ZrNi2Cu (P4/mmm), on the lattice of TiNi2Cu by HSE06 → average DOS within approximately ±0.2 eV of the Fermi level 0.224 states/eV per atom, ⟨v_F⟩ 6.812 10⁵ m/s
NbTa2Mo (F-43m) by HSE06 → average DOS within approximately ±0.2 eV of the Fermi level 0.924 states/eV per atom, ⟨v_F⟩ 6.723 10⁵ m/s
La2AgC (R-3m), constrained to the Y2AgC lattice by r2SCAN+SOC → average DOS within approximately ±0.2 eV of the Fermi level 0.700 states/eV per atom, ⟨v_F⟩ 3.059 10⁵ m/s
SrMgRh2Ge2 (P-3m1), constrained to the CaMgRh2Ge2 lattice by BEEF-vdW → average DOS within approximately ±0.2 eV of the Fermi level 0.540 states/eV per atom
Ni3Ge (P63/mmc), +1.2% [1-100] uniaxial strain by PBEsol → average DOS within approximately ±0.2 eV of the Fermi level 0.671 states/eV per atom, strain energy per atom 1.149 meV per atom, axial stress under uniaxial loading (tensile positive) 2.845 GPa
C15 LaNi2 by HSE06 → average DOS within approximately ±0.2 eV of the Fermi level 0.389 states/eV per atom
Zr2CuSn (P4/mmm) by HSE06 → average DOS within approximately ±0.2 eV of the Fermi level 0.657 states/eV per atom, ⟨v_F⟩ 3.851 10⁵ m/s, isotropic shear modulus μ (Hill approximation) 39.73 GPa, Young's modulus (Voigt–Reuss–Hill average) 106.4 GPa, single-crystal elastic constant C11 143.1 GPa, single-crystal elastic constant C12 83.04 GPa
WSeTe (C2/m) by r2SCAN+D3(BJ) → average DOS within approximately ±0.2 eV of the Fermi level 0.223 states/eV per atom
dhcp Pd, +1.6% [11-20] uniaxial strain by HSE06 → average DOS within approximately ±0.2 eV of the Fermi level 1.112 states/eV per atom, ⟨v_F⟩ 4.115 10⁵ m/s, strain energy per atom -16.55 meV per atom, axial stress under uniaxial loading (tensile positive) -3.422 GPa
HfFe5 (F-43m), +3.6% [110] uniaxial strain by r2SCAN → average DOS within approximately ±0.2 eV of the Fermi level 0.368 states/eV per atom, spin polarization ratio near the Fermi energy -22.29 %, maximum site-projected spin moment 3.073 μB, strain energy per atom 12.31 meV per atom, axial stress under uniaxial loading (tensile positive) 8.006 GPa
LaMn2AlGaB (P4mm) by r2SCAN → average DOS within approximately ±0.2 eV of the Fermi level 0.454 states/eV per atom, spin polarization ratio near the Fermi energy 42.74 %, maximum site-projected spin moment 2.817 μB
Au5Sn (C2) by AM05 → average DOS within approximately ±0.2 eV of the Fermi level 0.272 states/eV per atom